ωB97M-V//ωB97X-D3(BJ) gives O-atom loss on electron ionization of gaseous NO2 (products: NO⁺ + O + 2 e⁻) (remark: not checked against measurements) a thermochemical reaction threshold ΔE(0 K) of 12.45 eV.

PBE0-D3(BJ)//ωB97X-D3(BJ) gives the gas-phase ion-pair formation e⁻ + RhCp(SMe2) → RhCp⁻ + Me2S⁺ + e⁻ (remark: not checked against measurements; a ground state's spin is unsure) a thermochemical reaction threshold ΔE(0 K) of 9.18 eV.